compound  system  functional  Si-O bond distance (bond to the leaving group) [Å]  imaginary frequency magnitude [cm^-1]
second transition state in the aqueous cleavage of the Si-O bond of Si(OH)2F-OSi(OH)3 (a cluster model of SiO2) by HF with HCl  3 further explicit waters, etchant at 1 mol/L, its parts already together, associative path; at this point: H transfer  B3LYP-D4/C-PCM  1.823  471
third transition state in the aqueous cleavage of the Si-O bond of Si(OSiH3)2(OH)-OSiH3 (a cluster model of SiO2) by H2O2 (keeping its O-O bond)  3 further explicit waters, etchant at 1 mol/L, associative path; at this point: Si-O breaks  B3LYP-D4/C-PCM  2.272  118